Simulation summary

[HSEsol] Zn₂SnGeAs₄(100) surface in I4̄, 11.5 Å slab: valence band maximum below the vacuum level = 5.41 eV
[DFT (r2SCAN)] Mg3WRh4 in I4/mmm, (100) surface, 8.7 Å film: E_vac − E_F = 4.41 eV
[PET-OMat-S (machine-learned potential)] AgFeI₄ in I4̄ (remark: not the ground state): bulk elastic modulus = 4 GPa
[DFT-PBEsol] In₂Ga₂P₃As in Fmm2, neutral Asᵢ, 32-atom simulation cell, with respect to the elemental phases: formation enthalpy = 2.75 eV